[r2SCAN] orthorhombic B4Fe5Y2 (Fmmm, #69): mean ε2 over 800–2500 nm (interband only, no Drude term) = 31
[r²SCAN+rVV10] Rb6I3Br2Cl (C2/m): energy above the convex hull = 11 meV/atom, atomisation energy per atom = 3.02 eV per atom, volumetric mass density = 3.48 g/cm³, energy of formation including the spin-orbit interaction = -1.878 eV per atom